Calculated properties

α-GeTe, lithium at the germanium position (Li<sub>Ge</sub>) / DD-RSH-CAM + a hydrogenic model with r2SCAN's band mass (remark: spin-orbit coupling matters here, and is left out; this method missed its lab check) / E(0/−1) - E<sub>VBM</sub> 0.00 eV / E<sub>CBM</sub> - E(0/−1) 0.55 eV
Ir (space group Fm-3m), Al-Al pair (Al on Ir's site), 108-site supercell, 2.82 Å apart, on lattice sites 2.72 Å apart, sharing 4 host neighbours / r2SCAN meta-GGA (remark: this method missed its lab check on indium's pairs in Cu and Ag) / binding energy of the complex (positive if association is favoured) -0.162 eV
AlBr<sub>2</sub>I(ads) → AlBr<sub>2</sub>(ads) + I(ads) on Al<sub>3</sub>Sc(111) with mixed Al/Sc termination / rev-vdW-DF2 (remark: this method puts whole depositions too far uphill) / reaction energy with each species adsorbed separately -0.15 eV
splitting of a free AlF<sub>2</sub>Cl molecule into neutral AlFCl and F fragments / ωB97M-V//ωB97X-D3(BJ) (remark: not checked against measurements) / dissociation energy at 0 K 6.63 eV
vacuum-separated HfO<sub>2</sub> (111) slab containing 5 cation planes and constructed from the non-centrosymmetric orthorhombic structure (space group Pca2_1), polar axis c, at -3% biaxial strain, with 1 × (OH⁻ added on the positive face and H⁺ added on the negative face) per 42 Å² cell / r2SCAN+rVV10 (remark: not checked against measurements) / E<sub>surf</sub> (mean of both faces, relative to the equally strained crystal and free H2O at 0 K) 1.09 J m-2 / energy relative to the bulk monoclinic (P21/c) phase without strain and free H2O at 0 K 418.9 meV per cation / E<sub>bulk</sub>(parent crystal, same strain) − E<sub>bulk</sub>(monoclinic P21/c, unstrained) 132.2 meV per cation
aqueous conversion of [TaF2(OH)4]⁻ (octahedral, singlet) to [TaOF2(OH)2]⁻ (square pyramidal, singlet), balanced by liquid water / r2SCAN-D4/SMD//B3LYP-D4 with no outer waters (remark: not checked against measurements) / standard free energy change ΔG° at 25 °C 8.3 kJ/mol
the reaction CuO* → Cu* + O* on Cu(111) / RPBE//rev-vdW-DF2 (remark: this method puts whole depositions too far uphill) / reaction energy with each species adsorbed separately -0.14 eV
Zr-doped Σ9 (221)[1-10] symmetric tilt grain boundary in bcc Mo, substituting on the most compressed Mo site, one solute atom per 0.89 nm² / r2SCAN meta-GGA (remark: this method missed its lab check) / energy of the segregated solute minus that of the solute on a substitutional site in bulk Mo 0.86 eV
bare NiSi(010), in the setting Pnma, whose b is the shortest axis, Cl atom (bonded to Si of the surface) of reacted ClF3 (split into Cl (on Si) and 3 × F (on Si)), coverage 0.89 per nm² / r2SCAN ΔSCF on r2SCAN+rVV10 geometries (remark: not checked against measurements; the thin slab distorts; the surface is metastable, as it has a lower form; other products may be lower) / E<sub>B</sub>(Cl 2p3/2) + Φ(adsorbate-free surface) − E<sub>B</sub>(Cl 2p3/2 of Cl bonded to 3 F in gas-phase ClF<sub>3</sub>) -9.67 eV / Cl 2p3/2 binding-energy shift excluding final-state relaxation, with the pre-adsorption surface work function added (reference: Cl bonded to 3 F in gas-phase ClF<sub>3</sub>) -6.37 eV / core-hole relaxation component of the chlorine 2p3/2 binding energy shift relative to Cl bonded to 3 F in an isolated ClF<sub>3</sub> molecule, vacuum-aligned by adding the work function of the adsorbate-free slab -3.30 eV
tetragonal (P42/nmc) ZrO2 with Tm on 12.5% of the cation sites and compensating vacancies on 3.12% of the O sites, stress-free, one quasi-random Zr28Tm4O62 cell / DFT (PBEsol) (remark: not checked against measurements; 4f levels left out) / calculated band gap (counting any defect levels) 3.90 eV
gas-phase reaction SeCl(OEt) → SeCl + OEt / CCSD(T)//PBE0-D3(BJ) (remark: not checked against measurements) / bond dissociation energy at 298 K (as an enthalpy) 235.0 kJ/mol
Pca2₁ ZrO<sub>2</sub> with 12.5% La on cation sites and compensating vacancies on 3.12% of O sites, dopants filling adjacent cation planes perpendicular to the b axis in turn, stress-free, Zr28La4O62 cell, uniform polarization reversal with oxygen crossing the cation planes, through Pbcm / HSE06 on r2SCAN+rVV10 geometries (remark: not checked against measurements; includes an atom's hop to another site) / transition-state energy for polarization switching, relative to the initial polar state 136.5 meV per formula unit
gas-phase reaction CoI2 → Co + I2 / ωB97M(2)//PBE0-D3(BJ) (remark: not checked against measurements; spin-orbit coupling is treated only roughly) / enthalpy of reaction at 298 K 395.7 kJ/mol
sinoite (Si<sub>2</sub>ON<sub>2</sub>), chromium interstitial defect (Cr<sub>i</sub>) / r2SCAN meta-GGA / chromium Bader net charge at a total defect charge of +2 1.42 e / chromium Bader net charge at a total defect charge of +1 0.93 e / chromium Bader net charge at a total defect charge of -2 0.42 e
CuAu-ordered GaAlAs2 (space group P-4m2), Cd on Al's site, an ordered alloy, with the pure elements as reservoirs / HSE06 hybrid DFT (remark: not checked against measurements) / formation energy ΔE<sub>f</sub> with the Fermi level at the center of the bandgap 1.28 eV / thermodynamically stable charge state at E<sub>F</sub> = E<sub>VBM</sub> + E<sub>g</sub>/2 -1 e / charge-state 0 formation energy (E<sub>F</sub> at the VB maximum) 2.01 eV / charge-state -1 formation energy (E<sub>F</sub> at the VB maximum) 2.21 eV
interstitially incorporated O<sub>2</sub> molecule in amorphous gallium-zinc oxide (Ga:Zn molar ratio of 1:2), at a site beside a void where it rests at charge 0 as a triplet O2 molecule, with O bonded to no metal, and O bonded to no metal, Fermi level at the conduction band minimum, against O2 gas / HSE06 hybrid DFT (remark: a learned potential made the glass; not checked against measurements, and a related check on crystals missed; without dispersion; one site in one model; includes a lasting rearrangement of the glass) / defect formation energy, q = -1 -0.39 eV / defect formation energy, q = -2 -0.86 eV